DFT results

[DFT (r2SCAN)] TiN in Fm-3m, [111] tensile test at a constant confining pressure of 4 GPa, other stresses relaxed, stress and strain measured from the hydrostatically compressed state (remark: past the first instability in r2SCAN): shortest Ti-N distance (among the unstrained crystal's neighbours, at the highest stress) = 2.39 Å, longest Ti-N distance (among the unstrained crystal's neighbours, at the highest stress) = 2.39 Å
[ωB97X-D3(BJ)] gaseous Ti(NH2)3(NMe2), name: triamido(dimethylamido)titanium: shortest Ti-N distance (center to ligand) = 1.868 Å, longest Ti-N distance (center to ligand) = 1.907 Å, smallest N-Ti-N angle = 108 degrees, largest N-Ti-N angle = 115 degrees
[ωB97X-D3(BJ)] gaseous Ti(NMe2)3⁻, triplet, anion of: tris(dimethylamido)titanium (remark: a ground state's spin is unsure): shortest Ti-N distance (center to ligand) = 2.000 Å, longest Ti-N distance (center to ligand) = 2.007 Å, smallest N-Ti-N angle = 108 degrees, largest N-Ti-N angle = 127 degrees
[ωB97X-D3(BJ)] gaseous Ti(NH2)2(NMe2)2⁺, doublet, cation of: diamidobis(dimethylamido)titanium: shortest Ti-N distance (center to ligand) = 1.839 Å, longest Ti-N distance (center to ligand) = 2.090 Å, smallest N-Ti-N angle = 97 degrees, largest N-Ti-N angle = 116 degrees
[PBE0-D3(BJ)] gaseous Ti(NMe2)3(hfac), hfac: hexafluoroacetylacetonato: shortest Ti-N distance (centre to ligand) = 1.871 Å, longest Ti-N distance (centre to ligand) = 1.901 Å, shortest Ti-O distance (centre to ligand) = 2.091 Å, longest Ti-O distance (centre to ligand) = 2.166 Å, intrinsic atomic orbital charge on the central Ti = 1.34 e, Bader charge on the central Ti = 2.15 e